We ran r2SCAN on hexagonal FeGaNd3S7 (P6_3) and found that its Ga–S nearest-neighbor distance is 2.24 Å, its Fe–S nearest-neighbor distance is 2.50 Å and its Nd–S nearest-neighbor distance is 2.85 Å.
We ran r2SCAN on rhombohedral F6KPd (R-3m) and found that its Pd–F nearest-neighbor distance is 1.88 Å and its K–F nearest-neighbor distance is 2.79 Å.
We ran r2SCAN on monoclinic B2CaNi2 (C2/c) and found that its d_NN(B–B) is 1.76 Å, its Ni–B nearest-neighbor distance is 2.02 Å and its Ca–B nearest-neighbor distance is 2.69 Å.
When Hf4InC2Se (P-6m2) is calculated with r2SCAN, the Hf–C nearest-neighbor distance is 2.29 Å, the Hf–Se nearest-neighbor distance is 2.75 Å and the Hf–In nearest-neighbor distance is 3.13 Å.
We ran r2SCAN on cubic MgPdPtSn (F-43m) and found that its Mg–Pd nearest-neighbor distance is 2.79 Å, its Pd–Sn nearest-neighbor distance is 2.79 Å and its Pt–Sn nearest-neighbor distance is 2.79 Å.
We ran r2SCAN on cubic BaF6Pu (Fm-3m) and found that its Pu–F nearest-neighbor distance is 2.15 Å and its Ba–F nearest-neighbor distance is 2.59 Å.
We ran r2SCAN on tetragonal BeIn2S4 (I-42m) and found that its Be–S nearest-neighbor distance is 2.12 Å and its In–S nearest-neighbor distance is 2.48 Å.
When CaCo3Pd4O12 (Im-3) is calculated with r2SCAN+U, the Co–O nearest-neighbor distance is 1.90 Å, the Pd–O nearest-neighbor distance is 2.02 Å and the Ca–O nearest-neighbor distance is 2.68 Å.
When monoclinic BaCaGeO4 (P2_1/m) is calculated with r2SCAN, the Ge–O nearest-neighbor distance is 1.74 Å, the Ca–O nearest-neighbor distance is 2.34 Å and the Ba–O nearest-neighbor distance is 2.54 Å.
We ran r2SCAN on Ag2CuNpO6 (C2/m) and found that its Cu–O nearest-neighbor distance is 1.83 Å, its Np–O nearest-neighbor distance is 1.85 Å and its Ag–O nearest-neighbor distance is 2.23 Å.
We ran r2SCAN on orthorhombic Pd5Sn2Y (Immm) and found that its Pd–Sn nearest-neighbor distance is 2.63 Å and its Y–Pd nearest-neighbor distance is 2.85 Å.
We ran r2SCAN on orthorhombic GaSc3Zn3 (Imm2) and found that its Zn–Ga nearest-neighbor distance is 2.47 Å, its d_NN(Zn–Zn) is 2.51 Å, its Sc–Zn nearest-neighbor distance is 2.86 Å and its Sc–Ga nearest-neighbor distance is 2.90 Å.
We ran r2SCAN on LiCuF6 (C2/c) and found that its Cu–F nearest-neighbor distance is 1.76 Å and its Li–F nearest-neighbor distance is 1.98 Å.
We ran r2SCAN+rVV10 on rhombohedral NaPaSe6Y2 (R3) and found that its Pa–Se nearest-neighbor distance is 2.77 Å, its Y–Se nearest-neighbor distance is 2.82 Å and its Na–Se nearest-neighbor distance is 2.89 Å.
When monoclinic C12H14N6O (Cc) is calculated with r2SCAN+rVV10, the C–H nearest-neighbor distance is 1.08 Å, the C–N nearest-neighbor distance is 1.33 Å, the d_NN(N–N) is 1.35 Å and the C–O nearest-neighbor distance is 1.41 Å.
When trigonal CuGaPd (P3m1) is calculated with r2SCAN, the Cu–Ga nearest-neighbor distance is 2.41 Å and the Pd–Ga nearest-neighbor distance is 2.64 Å.
We ran r2SCAN+rVV10 on monoclinic KHC5O4S2 (P2_1/c) and found that its H–O nearest-neighbor distance is 1.09 Å, its C–O nearest-neighbor distance is 1.23 Å, its d_NN(C–C) is 1.35 Å, its C–S nearest-neighbor distance is 1.74 Å and its K–O nearest-neighbor distance is 2.67 Å.
When tetragonal Bi2GaIn9 (P4/mmm) is calculated with r2SCAN, the In–Ga nearest-neighbor distance is 3.20 Å, the d_NN(In–In) is 3.20 Å and the In–Bi nearest-neighbor distance is 3.34 Å.
We ran r2SCAN+rVV10 on monoclinic Br4F2OsRb2 (C2/m) and found that its Os–F nearest-neighbor distance is 1.91 Å, its Os–Br nearest-neighbor distance is 2.51 Å and its Rb–F nearest-neighbor distance is 2.91 Å.
When triclinic As2Cd2CuO8 (P-1) is calculated with r2SCAN, the As–O nearest-neighbor distance is 1.67 Å, the Cu–O nearest-neighbor distance is 1.92 Å and the Cd–O nearest-neighbor distance is 2.25 Å.
When Zr6ZnO (P-1) is calculated with r2SCAN, the Zr–O nearest-neighbor distance is 2.20 Å and the Zr–Zn nearest-neighbor distance is 2.70 Å.
When Sc2MgHf (R3m) is calculated with r2SCAN, the Sc–Hf nearest-neighbor distance is 3.13 Å and the d_NN(Mg–Mg) is 3.22 Å.
When orthorhombic F6Mn2Zn (Pnnm) is calculated with r2SCAN+U, the Zn–F nearest-neighbor distance is 2.00 Å and the Mn–F nearest-neighbor distance is 2.08 Å.
When monoclinic CaGa2Ni4Y2 (C2/m) is calculated with r2SCAN, the Ni–Ga nearest-neighbor distance is 2.37 Å, the Ca–Ni nearest-neighbor distance is 2.79 Å and the Y–Ni nearest-neighbor distance is 2.80 Å.